Compound & Space group & System & Functional & Remark & Result \\
\hline
MgGa$_{12}$(001) surface & Im$\bar{3}$, cubic & film 7.7 angstroms in thickness & PBEsol & - & surface energy γ 0.59 J/m^2 \\
Ti$_{3}$Zn$_{2}$O & P4$_{1}$32, cubic & - & r2SCAN+rVV10 & - & DOS near E$_{F}$ (about ±0.4 eV) 0.811 states/eV per atom \\
Ag$_{3}$GeS$_{4}$ & I$\bar{4}$2m, tetragonal & neutral germanium-site vacancy, 32 atoms per supercell & HSE06 & - & DOS near E$_{F}$ (about ±0.4 eV) 0.537 states/eV per atom \\
CsKZnSn & Ama2 & neutral Zn vacancy, 32-atom cell, from the pure elements & optPBE-vdW & doubtful: it includes the strain energy of another functional's geometry & energy of formation 0.89 eV \\